DFT results

TiO2 (anatase, 16 f.u.) with Ti partially replaced by 1 Er and 1 Ta, lowest-energy configuration found, zero stress, space group P1 by r2SCAN+rVV10 (remark: not checked against measurements; 4f levels left out) => normalized projection of the VBM onto O atoms 0.96, normalised weight w_Ti at the conduction band edge 0.93